At the PBEsol+D3(BJ) level, a BeZnTe2(11-20) slab (space group P3m1, no. 156) (d_slab = 8.2 Å) shows an E_vac − E_VBM of 5.43 eV.

According to DFT (LDA), an Al2SbBi(110) slab (space group I-42d, no. 122) (d_slab = 17.7 Å) has an E_vac − E_VBM of 4.77 eV.

At the DFT-HSE06 level, the (101) surface of Cu2ZnCl4 (space group I-42m) (9.5 Å film) shows an E_vac − E_VBM of 6.79 eV.

According to TASK, the (11-20) surface of Ca2MgO3 (space group P-3m1) (4.9 Å film) has an E_vac − E_VBM of 3.29 eV.

At the DFT-HSE06 level, a Fr2TlAlF6(110) slab (space group Fm-3m, no. 225) (d_slab = 9.6 Å) shows an E_vac − E_VBM of 7.39 eV.

According to DFT-HSE06, an InGaSe3(010) slab (space group Cc, no. 9) (d_slab = 11.9 Å) has an E_vac − E_VBM of 6.42 eV.

At the PBEsol+D3(BJ) level, the (010) surface of Ba4SbBr5 (space group C2/m) (9.8 Å film) shows an E_vac − E_VBM of 4.12 eV.

At the DFT-HSE06 level, a wolframite-type NiMoO4(001) slab (space group P2/c, no. 13) (d_slab = 7.3 Å) (remark: not the ground state) shows an E_vac − E_VBM of 7.62 eV.

At the TPSS level, the (11-20) surface of Sc2CSe (space group R3m) (5.6 Å film) shows an E_vac − E_VBM of 3.60 eV.

According to rVV10, a two-dimensional structure of Mn2GeI6 (space group P-31m, no. 162) (1 ML) (remark: not the ground state) has an E_vac − E_VBM of 5.70 eV.

At the DFT-HSE06 level, a LiPF6(001) slab (space group Fm-3m, no. 225) (d_slab = 14.6 Å) shows an E_vac − E_VBM of 11.48 eV.

At the DFT-r2SCAN level, a CsAlH2(100) slab (space group Cmcm, no. 63) (d_slab = 14.8 Å) shows an E_vac − E_VBM of 2.25 eV.